Compound & Space group & System & Method & Remark & E$_{surf}$ [J/m2] \\
\hline
GaAgBa$_2$O$_4$ & P4/mmm & (110) facet & r2SCAN & may be polar & 1.54 \\